First-principles data

LAK on r²SCAN geometries predicts that an O atom (bonded to 2 Ga and 1 Zn; 3.44 Å from the defect) at an O vacancy (charge +2; the missing O was bonded to 1 In, 1 Ga and 1 Zn; nearest metals Ga at 2.0 Å, Zn at 2.1 Å, In at 2.3 Å, Ga at 2.6 Å and Ga at 3.3 Å) in amorphous InGaZnO4 of low density (5.53 g/cm³) (remark: such values missed their lab check; a learned potential made the glass; includes a lasting rearrangement of the glass) has an oxygen-17 quadrupolar coupling C_Q of 4.36 MHz.